Computed values

Mg₂MnF₆ (P3̄1m) was studied in r²SCAN+rVV10, where its shear modulus μ equals 44 GPa and its Young's modulus of elasticity equals 115 GPa.